wurtzite GaN with 8.33% Lu on the cation sublattice, (0001) film, -3% epitaxial strain, one Ga44Lu4N48 SQS supercell, single-domain state | DFT (PBEsol) (remark: the same calculation in r2SCAN+rVV10 missed its lab check) | piezoelectric constant d33,f of a clamped film (along its normal) 1.16 pm/V
HfO2:Gd (Pca2₁, 6.25% cation-site substitution, 1.56% of O sites vacant for charge balance), one Hf30Gd2O63 quasi-random supercell as a single-domain (111) film, equibiaxial strain of +1%, Voigt axes set with 1 on the long axis and 3 on the polarization vector counted from the fluorite structure | DFT (r2SCAN) (remark: not checked against measurements) | piezoelectric constant d33,f of a clamped film (along its normal) -1.63 pm/V
polar orthorhombic (Pca21) Hf0.5Zr0.5O2 with Ti on 6.25% of the cation sites, (001) film at -3% biaxial strain, one quasi-random Hf15Zr15Ti2O64 cell, single domain, axis 1 the long one and 3 along the polarization as counted from fluorite | DFT (PBEsol) (remark: not checked against measurements; functionals disagree widely) | piezoelectric constant d33,f of a clamped film (along its normal) -0.85 pm/V
wurtzite GaN with Y on 8.33% of the cation sites, (0001) film at +2% biaxial strain, one quasi-random Ga44Y4N48 cell, single domain | r²SCAN+rVV10 (remark: this method missed its lab check) | piezoelectric constant d33,f of a clamped film (along its normal) 4.66 pm/V
wurtzite Al0.75Sc0.25N with 16.7% Y on the cation sublattice, (0001) film, +1% epitaxial strain, one Al28Sc12Y8N48 SQS supercell, single-domain state | r²SCAN+rVV10 (remark: this method missed its lab check) | piezoelectric constant d33,f of a clamped film (along its normal) 15.52 pm/V
wurtzite Al0.67Sc0.33N with Y on 16.7% of the cation sites, (0001) film at +1% biaxial strain, one quasi-random Al24Sc16Y8N48 cell, single domain | r²SCAN+rVV10 (remark: this method missed its lab check) | piezoelectric constant d33,f of a clamped film (along its normal) 20.75 pm/V
HfO2:Mg (Pca2₁, 6.25% cation-site substitution, 3.12% of O sites vacant for charge balance), one Hf30Mg2O62 quasi-random supercell as a single-domain (111) film, equibiaxial strain of 0%, Voigt axes set with 1 on the long axis and 3 on the polarization vector counted from the fluorite structure | DFT (r2SCAN) (remark: not checked against measurements) | piezoelectric constant d33,f of a clamped film (along its normal) -1.04 pm/V
Hf0.5Zr0.5O2:Mg (Pca2₁, 3.12% cation-site substitution, 1.56% of O sites vacant for charge balance), one Zr16Hf15MgO63 quasi-random supercell as a single-domain (001) film, equibiaxial strain of +1%, Voigt axes set with 1 on the long axis and 3 on the polarization vector counted from the fluorite structure | DFT (LDA) (remark: not checked against measurements) | piezoelectric constant d33,f of a clamped film (along its normal) -4.71 pm/V
wurtzite-type GaN with calcium substituted on 8.33% and zirconium on 8.33% of the cation sites, (0001) film, 0% epitaxial strain, one Ga40Ca4Zr4N48 SQS supercell, single-domain state | r²SCAN+rVV10 (remark: this method missed its lab check) | piezoelectric constant d33,f of a clamped film (along its normal) 3.83 pm/V
polar orthorhombic (Pca21) Hf0.5Zr0.5O2 with Sc on 12.5% of the cation sites and compensating vacancies on 3.12% of the O sites, (111) film at 0% biaxial strain, one quasi-random Hf14Zr14Sc4O62 cell, single domain, axis 1 the long one and 3 along the polarization as counted from fluorite | DFT (LDA) (remark: not checked against measurements; the polar phase is strongly distorted; functionals disagree widely) | piezoelectric constant d33,f of a clamped film (along its normal) 1.85 pm/V
Hf0.5Zr0.5O2:Ca (Pca2₁, 3.12% cation-site substitution, 1.56% of O sites vacant for charge balance), one Zr16Hf15CaO63 quasi-random supercell as a single-domain (111) film, equibiaxial strain of 0%, Voigt axes set with 1 on the long axis and 3 on the polarization vector counted from the fluorite structure | DFT (PBEsol) (remark: not checked against measurements) | piezoelectric constant d33,f of a clamped film (along its normal) -2.02 pm/V
polar orthorhombic (Pca21) Hf0.5Zr0.5O2 with Ba on 3.12% of the cation sites and compensating vacancies on 1.56% of the O sites, (001) film at -2% biaxial strain, one quasi-random Zr16Hf15BaO63 cell, single domain, axis 1 the long one and 3 along the polarization as counted from fluorite | DFT (r2SCAN) (remark: not checked against measurements; functionals disagree widely) | piezoelectric constant d33,f of a clamped film (along its normal) -1.94 pm/V
La- and Ta-codoped o-Hf0.5Zr0.5O2 (Pca2₁), La at 12.5% and Ta at 12.5% of the cation sublattice, fully relaxed, one Hf12Zr12La4Ta4O64 special quasirandom structure (SQS), single-domain, x_1 along the long axis and x_3 along P, with P referenced to fluorite | DFT (PBEsol) (remark: not checked against measurements; the polar phase is strongly distorted) | piezoelectric constant d33,f of a clamped film (along c) -11.63 pm/V
wurtzite-type AlN with magnesium substituted on 16.7% and zirconium on 16.7% of the cation sites, (0001) film, -1% epitaxial strain, one Al32Mg8Zr8N48 SQS supercell, single-domain state | DFT (r2SCAN) (remark: the same calculation in r2SCAN+rVV10 missed its lab check) | piezoelectric constant d33,f of a clamped film (along its normal) 7.72 pm/V
wurtzite-type GaN with magnesium substituted on 16.7% and titanium on 16.7% of the cation sites, (0001) film, -2% epitaxial strain, one Ga32Mg8Ti8N48 SQS supercell, single-domain state | DFT (r2SCAN) (remark: the same calculation in r2SCAN+rVV10 missed its lab check) | piezoelectric constant d33,f of a clamped film (along its normal) 1.99 pm/V
wurtzite-type ZnO, (0001)-oriented film, ε = +3% (biaxial), monodomain | r²SCAN+rVV10 (remark: not checked against measurements; may be wrong, to judge by measurements) | piezoelectric constant d33,f of a clamped film (along its normal) 11.49 pm/V
wurtzite ZnO with 8.33% Ca on the cation sublattice, (0001) film, +1% epitaxial strain, one Zn44Ca4O48 SQS supercell, single-domain state | DFT (r2SCAN) (remark: the same calculation in r2SCAN+rVV10 missed its lab check) | piezoelectric constant d33,f of a clamped film (along its normal) 9.64 pm/V
ZrO2:Gd (Pca2₁, 6.25% cation-site substitution, 1.56% of O sites vacant for charge balance), one Zr30Gd2O63 quasi-random supercell as a single-domain (111) film, equibiaxial strain of -2%, Voigt axes set with 1 on the long axis and 3 on the polarization vector counted from the fluorite structure | DFT (r2SCAN) (remark: not checked against measurements; the polar phase is strongly distorted) | piezoelectric constant d33,f of a clamped film (along its normal) -0.12 pm/V
wurtzite AlN with La on 33.3% of the cation sites, (0001) film at +2% biaxial strain, one quasi-random Al32La16N48 cell, single domain | DFT (LDA) (remark: the same calculation in r2SCAN+rVV10 missed its lab check) | piezoelectric constant d33,f of a clamped film (along its normal) 6.97 pm/V
wurtzite ZnO with 50% Mg on the cation sublattice, (0001) film, -1% epitaxial strain, one Zn24Mg24O48 SQS supercell, single-domain state | r²SCAN+rVV10 (remark: this method missed its lab check) | piezoelectric constant d33,f of a clamped film (along its normal) 6.58 pm/V
wurtzite Al0.67Sc0.33N with B on 16.7% of the cation sites, (0001) film at +1% biaxial strain, one quasi-random Al24Sc16B8N48 cell, single domain | DFT (r2SCAN) (remark: the same calculation in r2SCAN+rVV10 missed its lab check) | piezoelectric constant d33,f of a clamped film (along its normal) 13.50 pm/V
Si-doped polar orthorhombic HfO2 (Pca2₁) with Si on 6.25% of cation sites, one Hf30Si2O64 quasi-random supercell as a single-domain (001) film, equibiaxial strain of -1%, Voigt axes set with 1 on the long axis and 3 on the polarization vector counted from the fluorite structure | r²SCAN+rVV10 (remark: not checked against measurements) | piezoelectric constant d33,f of a clamped film (along its normal) -3.90 pm/V
wurtzite Al0.75Sc0.25N with zirconium substituted on 6.25% of cation sites and a compensating cation-vacancy concentration of 2.08% of cation sites, (0001) film, -3% epitaxial strain, one Al32Sc12Zr3N48 SQS supercell, single-domain state | DFT (PBEsol) (remark: the same calculation in r2SCAN+rVV10 missed its lab check) | piezoelectric constant d33,f of a clamped film (along its normal) 8.08 pm/V
polar orthorhombic (Pca21) HfO2 with Mg on 3.12% of the cation sites and compensating vacancies on 1.56% of the O sites, (111) film at -3% biaxial strain, one quasi-random Hf31MgO63 cell, single domain, axis 1 the long one and 3 along the polarization as counted from fluorite | DFT (PBEsol) (remark: not checked against measurements) | piezoelectric constant d33,f of a clamped film (along its normal) -3.40 pm/V